DFT results

Formula	Symmetry	measured	Method	Result
Cl1 Li1 Se2 Zr1	P3̄m1	-	r²SCAN+rVV10	volume 23 Å³ per atom
RbFeO2	P41212	-	r²SCAN	calculated band gap 2.8 eV
Sc2Ni3Be	P63/mmc	-	r²SCAN	bulk modulus 138 GPa
Li2 N2 Ti1	C2/c	-	HSE06	calculated least direct gap 2.57 eV; density 3.42 g/cm³; energy above competing phases 17 meV/atom
half-Heusler LiMgSb	F4̄3m	-	HSE06	calculated least direct gap 2.20 eV
Co7 Mn2 Se8	R3m	-	r²SCAN	formation energy -0.3 eV per atom
AgAc2O4	I4/mmm	-	r²SCAN+rVV10	volume 16 Å³ per atom
Be1 Ge1 Mn1 Te4	I4̄	-	r²SCAN+rVV10	bulk modulus 34 GPa
Br5 Cs3 Cu2	Cmcm	-	HSE06	calculated band gap 3.6 eV
Br6 Ru1 Tl2	C2/m	-	r²SCAN	calculated least direct gap 0.45 eV
magnesium orthogermanate	Fd3̄m	Mg2GeO4 (spinel, Fd-3m): optical gap 5.1 eV (film, spectroscopic ellipsometry)	HSE06	calculated band gap 5.3 eV
LiBeBO3	P1	-	r²SCANh	formation energy -2.7 eV per atom